Crystal & Symmetry & System & Functional & Average displacement of first-nearest-neighbor atoms away from the defect site [angstrom] & Maximum host-atom displacement Δr_max [angstrom] \\
\hline
O8 Si1 Sr1 V2 & P3̄ & neutral missing O atom (3-fold site), 36-atom supercell & r²SCAN & -0.122 & 1.316 \\